- Mo in Im-3m, cleavage through a sheet of Ir on Mo sites in the (100) plane, 2.52 Ir per nm² or 1 per 4 primitive cells of the plane, neutral cell, cut between atomic planes 1.58 Å apart: PBEsol on rescaled r²SCAN geometries (remark: the same calculation in r2SCAN missed its lab check; may be of another magnetic state) change in the relaxed work of separation per Ir atom (its segregation energy from the crystal to the new surface, negative if it embrittles) -1.53 eV, relative change in the relaxed work of separation (from the pure crystal's) -8.9 %
- restructured variant of non-crystalline Si3N4 carrying both NH and F, one impact of a neutral 15 eV Ar atom, at the instant of maximum force on the projectile, normal incidence onto a 0 K slab, aimed 0.1 Å from the highest Si, flight line 0.69 Å from F (0.6 Å above the top) and 0.10 Å from Si (0.8 Å below the top): r2SCAN meta-GGA (remark: not checked against measurements; one trajectory, not a mean; a learned potential made the glass) potential energy (relative to the slab at rest and the projectile far away) 4.98 eV
- reaction Rh(acac)(cod)* → Rh(acac)* + cod* on Rh(211) precovered with 4.5 Si per nm², 1.78 nm² cell, acac: acetylacetonate, cod: 1,5-cyclooctadiene: harmonic transition-state theory on optB88-vdW//rev-vdW-DF2 (remark: the same calculation in rev-vdW-DF2 missed its lab check on clean surfaces' barriers; DFT didn't follow the whole path; may be too fast, as any rise to the separated fragments isn't counted) log10 of the forward rate constant in s⁻¹ (200 °C) 3.4, log10 of the forward rate constant in s⁻¹ (300 °C) 5.3, log10 of the forward rate constant in s⁻¹ (400 °C) 6.6, log10 of the reaction probability per collision from the gas (300 °C) 0.0
- clean adatom/rest-atom reconstructed Si(111)-(2×2) after uptake of 0.7 HF/nm², surface unit cell of 1.53 nm²: r²SCAN+rVV10 (remark: a rebuilt layer, which a real surface needn't reach; from a provisional projection) mean F-Si ICOHP (added F bonded to 1 Si) -7.87 eV, mean F-Si bond order ICOBI (added F bonded to 1 Si) 0.64
- baddeleyite-type hafnia, tungsten–scandium complex (W(Hf)–Sc(Hf)), charge -1, spin 1, about C1 symmetry, nucleus: W with 7 O at 1.99 to 2.21 Å, part of the defect and with the most spin: PBEsol on HSE06 geometries net spin on the atom (in its Voronoi cell) 1.370 electrons
- a Ga vacancy near the interface of Al2O3 on As-terminated In0.5Ga0.5As(001), 5.4 Å into the In0.5Ga0.5As from interface 1, the upper As-terminated (001) face of In0.5Ga0.5As against Al2O3: r2SCAN meta-GGA (remark: one site in one model; shallow levels aren't counted; the defect moves or rebonds away from this site) stable charge across the gap of In0.5Ga0.5As 1 e
- gas-phase ion-pair formation e⁻ + NbF4(OtBu) → NbF4⁻ + OtBu⁺ (rearranged) + e⁻: PBE0-D3(BJ)//ωB97X-D3(BJ) (remark: not checked against measurements) thermochemical threshold energy at 0 K 8.51 eV
- hydroxylated wurtzite ZnO(0001), with 5.6 bridging OH per nm², surface O atom (bonded to H and Zn, and to Al of the adsorbate; 0.7 Å above the adsorbate-free surface's top heavy atom) beside reacted AlEt3 (split into C4H10Al (on O) and C2H5 (on Zn)), coverage 0.92 per nm²: r²SCAN ΔSCF on r²SCAN+rVV10 geometries (remark: its lab check passed, but had no case like this; the slab has an unscreened polarization field; the slab's own field lowers the top's lines by roughly 0.2 eV against the substrate's; other products may be lower) core-level O 1s binding energy (from the vacuum level of the adsorbate-free surface, calibrated to one measured line) 535.40 eV, core-level O 1s binding-energy shift (relative to the substrate's own line) 2.13 eV, initial-state part of the O 1s shift (relative to the substrate's own line) 0.64 eV
- amorphous In-Zn oxide (In:Zn = 5:1), O atom (of a hydroxyl; neighbours In at 2.24 Å (which has 6 O), In at 2.27 Å (6 O), In at 2.33 Å (6 O); H at 1.007 Å; 1.01 Å from the defect) at interstitial H (charge +1; as a hydroxyl; nearest metals Zn at 2.2 Å, In at 2.5 Å, In at 2.5 Å, Zn at 2.7 Å and In at 2.8 Å), 1 eV broadening, energy scale calibrated to ZnO's measured peak: LAK with a full core hole on r²SCAN geometries (remark: such values missed their lab check; a learned potential made the glass) onset of the O K-edge absorption (where the cross-section reaches 0.25 Mb) 533.27 eV, centroid of the O K-edge absorption (over 528 to 548 eV) 539.01 eV, peak energy of the O K-edge absorption (1st of 3 peaks) 535.2 eV, peak energy of the O K-edge absorption (2nd of 3 peaks) 537.6 eV, peak energy of the O K-edge absorption (3rd of 3 peaks) 539.7 eV
- indium nitride in P6_3mc, no. 186, wurtzite, (0001)[1-100] shear, all other stress components relaxed: r2SCAN meta-GGA strain energy (at 21% shear strain) 100.1 meV/atom, strain energy (at 24.5% shear strain) 132.2 meV/atom, strain energy (at 28% shear strain) 166.7 meV/atom, strain energy (at 31.5% shear strain) 202.8 meV/atom, strain energy (at 33.5% shear strain) 223.5 meV/atom, strain energy (at 35% shear strain) 239.1 meV/atom
- alpha-aluminum oxide, tantalum incorporated on the aluminum sublattice, charge -3, spin 1/2, about C1 symmetry, nucleus: O with 3 Al at 1.80 to 2.10 Å and 1 Ta at 2.15 Å, 2.15 Å from the atom with the most spin: r²SCAN on HSE06 geometries (remark: this charge is never the stable one; in a test radical the isotropic part was over 25% off the all-electron value) isotropic ¹⁷O hyperfine coupling a -23.9 MHz, axial ¹⁷O hyperfine coupling b (A∥ = a + 2b) -6.60 MHz
- OH-terminated anatase TiO2(001) (4.7 terminal OH nm⁻²), Xe atom (bonded to 2 F) of intact adsorbed XeF2, surface coverage 0.78 nm⁻²: r²SCAN ΔSCF on r²SCAN+rVV10 geometries (remark: not checked against measurements; the real surface's full reconstruction is left out; at best metastable, as a reacted form is lower) initial-state part of the Xe 3d5/2 shift (relative to Xe bonded to 2 F in gaseous XeF2) 0.53 eV
- cubic zinc selenide, vacancy–nitrogen complex (v(Zn)–N(Se)), charge -2, C3v symmetry, local vibrational mode: the highest of 2, 2-fold degenerate: HSE06 at r²SCAN's lattice harmonic wavenumber (64-site cell, one k-point) 563 cm-1
- the reaction cyclo[C(CH3)CH2CH2CHCH]* → MeCpH* + H* on Si-terminated HfSi(210) (axes b < c < a), MeCpH: 1-methylcyclopentadiene: optB88-vdW//rev-vdW-DF2 (remark: not checked against measurements) reaction energy (each species adsorbed separately) 0.07 eV
- splitting of Al(CH2CHCH2)Cl* into AlCl* and CH2CHCH2* on the NiAl(100) surface with aluminum as the outermost layer: RPBE//rev-vdW-DF2 (remark: this method puts whole depositions too far uphill) reaction energy (each species adsorbed separately) -0.91 eV
- HCOOH adsorbed on Ru(0001) with a precoverage of 2.0 CH2CHCHCH2 nm⁻², 1.02 nm² surface supercell: rev-vdW-DF2 (remark: this method missed its lab check on clean surfaces) adsorption energy (negative if bound) -0.84 eV, change in adsorption energy from the clean surface (positive if weaker) 0.01 eV
- HfZrO4 in Pc, Ti on Hf's site next to interstitial H, polar orthorhombic phase, Hf and Zr in alternate (001) planes, charge -3, spin 1, about C1 symmetry, nucleus: Zr with 7 O at 2.07 to 2.34 Å, 3.4 Å from the atom with the most spin: PBEsol on HSE06 geometries (remark: not checked against measurements) quadrupole coupling eQVzz/h of ⁹¹Zr 19.8 MHz
- bare cubic TaN(100), distorted, Co atom (bonded to 4 C, and to N and 2 Ta of the surface) of intact adsorbed CoCp2, coverage 0.65 per nm²: r²SCAN ΔSCF on r²SCAN+rVV10 geometries (remark: its lab check passed, but had no case like this; the thin slab distorts; the surface is metastable, as it has a lower form; partly dissociated, with a bond stretched by over 18%; the slab is probably too thin, so it may be 0.4 eV off; its calibration, in a metal, may not carry over; less sure for a transition metal in a compound) core-level Co 2p3/2 binding energy (from the Fermi level, calibrated to one measured line) 777.98 eV
- reaction Cu(acac)2(g) + 4 AlCl3(g) → Cu(s) + 4 AlCl(g) + 3 C2H2(g) + 4 CO(g) + 8 HCl(g), acac: acetylacetonate: ωB97M-V with measured sublimation enthalpies (remark: this method missed its lab check) reaction enthalpy at 298 K 24.12 eV
- monoclinic zirconium dioxide in P2_1/c, no. 14, vacancy–titanium complex (v(O)–Ti(Zr)), charge 0, spin 1, on the O site with 3 Zr at a mean 2.09 Å, about C1 symmetry, nucleus: Zr with 6 O at 2.04 to 2.16 Å, 4.14 Å from the atom with the most spin: PBEsol on HSE06 geometries net spin on the atom (in its Voronoi cell) 0.140 electrons
- CuZn in Pm-3m, no. 221, tensile axis ∥ [111], all other σij = 0: r2SCAN meta-GGA stiffness of the softest long-wavelength acoustic wave (at 2.5% tensile strain) 1.8 GPa
- HfSiO4 in I41/amd, Si on Hf's site next to a vacancy of O, charge -1, spin 1/2, about C1 symmetry, nucleus: Si with 3 O at 1.74 to 1.76 Å, part of the defect and with the most spin: r²SCAN on HSE06 geometries net spin on the atom (in its Voronoi cell) 0.633 electrons
- Ge(111) with one F on each top Ge atom, etch step (*Ge)3GeF + MeOH(g) → (*Ge)3Ge(OCH3) + HF(g) (MeOH replacing F), surface unit cell of 1.25 nm²: r²SCAN+rVV10 zero-point correction to the activation barrier (from the adsorbed state) -0.03 eV, zero-point correction to the transition-state energy (relative to the separated reactants) 0.05 eV, zero-point correction to the adsorption energy before reaction 0.08 eV, zero-point correction to the reaction energy (from the separated reactants to the separated products) -0.06 eV
- SiH4 adsorbed on Si-terminated tetragonal MoSi2(112) precovered with 3.6 (Cp) per nm², 1.65 nm² surface supercell: RPBE//rev-vdW-DF2 (remark: the same calculation in rev-vdW-DF2 missed its lab check on clean surfaces; the search may have missed a lower arrangement of the layer) adsorption energy (negative if bound) 0.18 eV
- pristine hexagonal La2O3(0001), O atom (bonded to C; O-C 1.15 Å) of intact adsorbed Mo(CO)6, surface coverage 0.83 nm⁻²: PBEsol ΔSCF on r²SCAN+rVV10 geometries (remark: not checked against measurements; a bond of the surface opens; a little less sure, as it converged slowly) core-level O 1s binding-energy shift (relative to O bonded to C in gaseous hexacarbonylmolybdenum) -2.46 eV
- (Ca, Ti) co-doped layered hexagonal GaN with 16.7% Ca and 16.7% Ti on the cation sites, layers held flat, in-plane cell vectors of the wurtzite phase's (0001) plane scaled by 0% biaxial strain, one special quasi-random Ga32Ca8Ti8N48 cell: DFT-LDA (remark: not checked against measurements) energy relative to the wurtzite film 363.7 meV per formula unit
- SnF4(001), reaction Sn* + 4 F* + 4 HNMe2(g) → Sn vacancy + Sn(NMe2)4(g) + 4 HF(g) at a top Sn atom (originally bonded to 6 F), surface unit cell of 1.65 nm²: ωB97M-V//r²SCAN+rVV10 (remark: r2SCAN+rVV10 missed its lab check on which materials etch) overall reaction energy per atom removed 6.43 eV
- amorphous InGaZnO4 generated with a cooling rate of 270 K/ps, metal with a share of the trapped electrons at an O vacancy holding one H (charge -1; with two electrons trapped on metals): HSE06 ΔSCF on r²SCAN geometries (remark: not checked against measurements; a learned potential made the glass; most sites may ionize in a larger cell; some sites aren't minima in HSE06; most sites include a lasting rearrangement of the glass; most sites are probably less stable than at charge +1) scatter (1σ) of the core-level In 3d binding-energy shift (over 28 sites where that is In) 0.42 eV
- non-crystalline In–Ga–Zn oxide with [In]:[Ga]:[Zn] = 2:1:3, In atom (bonded to 6 O; 2.53 Å from the defect) at interstitial H (charge +1; as a hydroxyl; nearest metals Zn at 2.4 Å, Zn at 2.4 Å, In at 2.5 Å, In at 2.6 Å and In at 2.7 Å): r2SCAN meta-GGA (remark: such values missed their lab check, which had only other elements; a learned potential made the glass; the sign means little, as η is near 1) quadrupole coupling C_Q of ¹¹⁵In -160 MHz, field-gradient asymmetry η 0.97
- surface reaction CH3CH(CH3)O_ads → CH3C(CH3)O_ads + H_ads on single-crystal Pt(111): r²SCAN+rVV10//rev-vdW-DF2 (remark: the same calculation in rev-vdW-DF2 missed its lab check) activation barrier from the adsorbed reactant 0.34 eV
- amorphous SiO2 surface with 4.1 OH groups per nm², band of the bend of OH bonded to Si (mixed with the Si-O stretch of OH bonded to Si; the lower in wavenumber of 2 such; 2 modes per cell) at the reacting site after the step O-H* + SiMe3Cl → O-SiMe3* + HCl, 1.5 nm² supercell: r²SCAN+rVV10 (remark: not checked against measurements; one small patch, and a learned potential made the glass; the product may have lower forms) infrared intensity (per cell, field normal to the surface) 56 km/mol
- a shorted capacitor of polar (Pca21) HfO2 (001) between Ti-ended TiN(111) electrodes, 8 cation planes thick, rock-salt TiN strained to fit the film, abrupt single-domain model, polarization counted from cubic fluorite, with 1 O removed for each outermost cation at its top interface, polarized away from the top interface: PBEsol with a finer k-mesh on r²SCAN+rVV10 geometries (remark: not checked against measurements; an energy is sensitive to spin; includes any change in the interface's reconstruction) energy change from the stoichiometric interface (relative to O2 at 0 K, uncorrected) 5.37 eV per O removed